Calculated properties

At the DFT (r2SCAN) level, hexagonal Ta2Mn3Sn (P63/mmc) shows a theoretical bandgap of 0.00 eV.